First-principles data

Compound; Symmetry; Case; Theory; c-axis unscreened plasma energy [eV]; Mean ρ0 × λ over crystal directions [10⁻¹⁶ Ω m²]; ab-plane ρ × λ [10⁻¹⁶ Ω m²]; ρλ figure of merit for c-axis transport [10⁻¹⁶ Ω m²]
intermetallic RuCo3; P-6m2; -; PBE; 4.639; 6.394; 5.551; 9.184
intermetallic CoPd; R-3m; -; PBE; 5.987; 6.548; 5.979; 8.088
intermetallic FeCo; R-3m; at the lattice parameters of IrCo; PBEsol; 5.776; 6.600; 5.965; 8.385
intermetallic PdPtNi; P3m1; at the lattice parameters of CoPtNi; PBEsol; 6.977; 4.447; 4.253; 4.891